DFT results

compound	symmetry	system	functional	result
Cd₅Zn₂Se₇	R3m	-	HSE06	calculated minimum direct band gap 1.590 eV
Sc₄C₃	I4̄3d	under biaxial strain of +1.5% in the (001) plane, other dimensions fixed	HSE06	calculated minimum direct band gap 1.105 eV; E(ε) − E(0) 4.989 meV per atom; half-trace of the in-plane stress tensor (compression negative) 3.902 GPa